First-principles data

gas-phase ligand exchange via proton transfer NbF5 + HN(CH3)2 → Nb(N(CH3)2)F4 + HF; transition-state theory with Eckart tunneling on PW6B95-D3(BJ)//ωB97X-D3(BJ) (remark: the same calculation in ωB97M-V missed its lab check on rates; the pair may be trapped as a complex); log10 of the bimolecular rate constant in cm³/(molecule·s) at 100 °C (high-pressure limit): -19.4; log10 of the bimolecular rate constant in cm³/(molecule·s) at 200 °C (high-pressure limit): -18.2; log10 of the bimolecular rate constant in cm³/(molecule·s) at 300 °C (high-pressure limit): -17.3; log10 of the bimolecular rate constant in cm³/(molecule·s) at 400 °C (high-pressure limit): -16.6
exchange reaction IrH(CO)4(g) + SiH2Cl2(g) → IrCl(CO)4(g) + SiH3Cl(g); transition-state theory with Eckart tunneling on PBE0-D3(BJ)//ωB97X-D3(BJ) (remark: not checked against measurements; part of the path wasn't followed, so the barrier may be higher); log10 of the bimolecular rate constant in cm³/(molecule·s) at 100 °C (high-pressure limit): -38.7; log10 of the bimolecular rate constant in cm³/(molecule·s) at 200 °C (high-pressure limit): -33.5; log10 of the bimolecular rate constant in cm³/(molecule·s) at 300 °C (high-pressure limit): -30.1; log10 of the bimolecular rate constant in cm³/(molecule·s) at 400 °C (high-pressure limit): -27.7
the gas-phase reaction Ru(C2H5)Cp(CO) + HOSiH2OSiH2OH → RuH(OSiH2OSiH2OH)(C2H5)Cp(CO), second reactant: a molecular model of a pair of neighbouring silanols; surface modeled: silica; transition-state theory with Eckart tunneling on PBE0-D3(BJ)//ωB97X-D3(BJ) (remark: not checked against measurements; a proton relay through the neighboring OH wasn't searched, and can be far lower); log10 of the bimolecular rate constant in cm³/(molecule·s) at 100 °C (high-pressure limit): -26.4; log10 of the bimolecular rate constant in cm³/(molecule·s) at 200 °C (high-pressure limit): -24.4; log10 of the bimolecular rate constant in cm³/(molecule·s) at 300 °C (high-pressure limit): -23.1; log10 of the bimolecular rate constant in cm³/(molecule·s) at 400 °C (high-pressure limit): -22.1
gas-phase reaction Si(OCH3)3(CH2CH2CH3) + cyclo[OSiH2OSiH2OSiH2] → Si(OCH3)2(CH2CH2CH3)(OSiH2OSiH2OSiH2OCH3), second reactant: a molecular model of a siloxane ring of three Si; surface modeled: silica; transition-state theory with Eckart tunneling on PBE0-D3(BJ)//ωB97X-D3(BJ) (remark: not checked against measurements; a lower saddle may exist); log10 of the bimolecular rate constant in cm³/(molecule·s) at 100 °C (high-pressure limit): -22.5; log10 of the bimolecular rate constant in cm³/(molecule·s) at 200 °C (high-pressure limit): -21.3; log10 of the bimolecular rate constant in cm³/(molecule·s) at 300 °C (high-pressure limit): -20.5; log10 of the bimolecular rate constant in cm³/(molecule·s) at 400 °C (high-pressure limit): -19.9
the gas-phase oxidative addition Pt(CH3)2(cod) + SiH2Cl2 → PtH(SiHCl2)(CH3)2(cod), cod: 1,5-cyclooctadiene; transition-state theory with Eckart tunneling on PBE0-D3(BJ)//ωB97X-D3(BJ) (remark: the same calculation in ωB97M-V missed its lab check on rates; may be far slower at low pressure); log10 of the bimolecular rate constant in cm³/(molecule·s) at 100 °C (high-pressure limit): -21.7; log10 of the bimolecular rate constant in cm³/(molecule·s) at 200 °C (high-pressure limit): -20.5; log10 of the bimolecular rate constant in cm³/(molecule·s) at 300 °C (high-pressure limit): -19.7; log10 of the bimolecular rate constant in cm³/(molecule·s) at 400 °C (high-pressure limit): -19.2
gas-phase ligand exchange Cu(Me-amd) + AlCl3 → CuCl + Al(Me-amd)Cl2, Me-amd: N,N'-dimethylacetamidinate; transition-state theory with Eckart tunneling on ωB97M-V//ωB97X-D3(BJ) (remark: not checked against measurements; in ωB97M-V at 300 °C it's limited by collisions, so only an upper bound; overstated, as the saddle lies below the reactants; the pair may be trapped as a complex); log10 of the bimolecular rate constant in cm³/(molecule·s) at 100 °C (high-pressure limit): -9.6; log10 of the bimolecular rate constant in cm³/(molecule·s) at 200 °C (high-pressure limit): -9.5; log10 of the bimolecular rate constant in cm³/(molecule·s) at 300 °C (high-pressure limit): -9.5; log10 of the bimolecular rate constant in cm³/(molecule·s) at 400 °C (high-pressure limit): -9.5
exchange reaction MoO2I2(g) + SiH2Cl2(g) → MoO2ClI(g) + SiH2ClI(g); transition-state theory with Eckart tunneling on PW6B95-D3(BJ)//ωB97X-D3(BJ) (remark: not checked against measurements); log10 of the bimolecular rate constant in cm³/(molecule·s) at 100 °C (high-pressure limit): -29.4; log10 of the bimolecular rate constant in cm³/(molecule·s) at 200 °C (high-pressure limit): -26.4; log10 of the bimolecular rate constant in cm³/(molecule·s) at 300 °C (high-pressure limit): -24.4; log10 of the bimolecular rate constant in cm³/(molecule·s) at 400 °C (high-pressure limit): -22.9
gas-phase ligand exchange Ru(Me-amd)2(CO)2 + Al(CH3)3 → Ru(Me-amd)(CH3)(CO)2 + Al(Me-amd)(CH3)2, Me-amd: N,N'-dimethylacetamidinate; transition-state theory with Eckart tunneling on PW6B95-D3(BJ)//ωB97X-D3(BJ) (remark: not checked against measurements; overstated, as the saddle lies below the reactants); log10 of the bimolecular rate constant in cm³/(molecule·s) at 100 °C (high-pressure limit): -14.2; log10 of the bimolecular rate constant in cm³/(molecule·s) at 200 °C (high-pressure limit): -14.7; log10 of the bimolecular rate constant in cm³/(molecule·s) at 300 °C (high-pressure limit): -15.0; log10 of the bimolecular rate constant in cm³/(molecule·s) at 400 °C (high-pressure limit): -15.2